Computed values

With the study of a defect in HSE06 (with r2SCAN's lattice and size correction), we obtain for Cu incorporated on the Si sublattice (Cu_Si) in α-quartz silica a HSE06 defect acceptor level above the VBM of 1.92 eV and a deepest defect transition level measured from the nearer of the VBM and CBM (HSE06) of 3.50 eV.
Calculations on Cl incorporated on the S sublattice (Cl_S) in Sr3B2S6 [C2/c] with the study of a defect in HSE06 (with r2SCAN+rVV10's lattice and size correction) yield a HSE06 defect acceptor level above the VBM of 2.00 eV, a deepest defect transition level measured from the nearer of the VBM and CBM (HSE06) of 1.27 eV and a HSE06 dopant donor ionization energy EC − ED of 1.27 eV.